Simulation summary

thermal ABC-type ALD of NbSi₂ (A = Nb(CH₃)₃Cl₂, B = SiHCl₃, C = H₂) on Si-terminated NbSi₂(101̄2), doses: 10 Pa for 2 s then 100 Pa for 10 s then 100 Pa for 10 s, with 5 s purges
functional: a mean-field microkinetic model on r²SCAN+rVV10//rev-vdW-DF2 (worse than guessing on published processes)
remark: this model missed its lab check; the model has no sink for the precursor's carbon, so any that stays limits growth; some by-products' volatility is assumed; saturation is unsure, as dense layers rebuild the surface; etching, with solid SiC favoured; that may be false, as this functional puts deposition too far uphill
net Nb growth per cycle (400 °C): -0.89 atoms/nm²
net Si growth per cycle (400 °C): -1.8 atoms/nm²